DFT results

With rSCAN, we obtain for Si2 Ti1 Zr2 [P4/mbm] a N(E) within ~0.4 eV of E<sub>F</sub> of 0.819 states/eV per atom.
With r²SCAN, we obtain for a neutral missing Zr atom (Va<sub>Zr</sub>) (site 4 of 4) in C2 N3 V1 Zr4 [Imm2] (30 atoms/cell) a N(E) within ~0.4 eV of E<sub>F</sub> of 0.313 states/eV per atom.
With r²SCAN, we obtain for NbCr6Ge6 [P6/mmm] a N(E) within ~0.4 eV of E<sub>F</sub> of 0.838 states/eV per atom.
With rVV10, we obtain for TaMoS2Se2 [P3m1] a N(E) within ~0.4 eV of E<sub>F</sub> of 0.370 states/eV per atom.
Calculations on a neutral Ta vacancy in VTaO4 [I41md] (36-atom cell) with GGA-PBEsol yield a N(E) within ~0.4 eV of E<sub>F</sub> of 0.305 states/eV per atom, a spin polarisation near the Fermi level of 86.99 %, a total spin moment per cell of 7 μ_B and a maximum atom-resolved spin moment of 1.403 μ_B.
Calculations on a neutral missing Y atom (v<sub>Y</sub>) (next to 3 As, 2 Bi and 1 Se) in As2 Bi1 Se1 Y4 [P2/m] (32 atoms/cell) with LDA yield a N(E) within ~0.4 eV of E<sub>F</sub> of 0.224 states/eV per atom.
With r²SCAN, we obtain for Al1 Cu1 Mg3 Pd1 Y3 [P3] a N(E) within ~0.4 eV of E<sub>F</sub> of 0.689 states/eV per atom.
With HSE, we obtain for neutral interstitial B (B<sub>i</sub>) in Au1 Ba2 Pd3 Sn4 [P-4m2] (30 atoms/cell) a N(E) within ~0.4 eV of E<sub>F</sub> of 0.408 states/eV per atom.